Computed values

We ran MACE-MPA-0 (machine-learned potential) on 4H-germanium carbide (space group No. 186) and found that its wavenumber of the lowest-lying optical phonon at the Brillouin zone centre (negative if imaginary) is 108.5 cm^-1.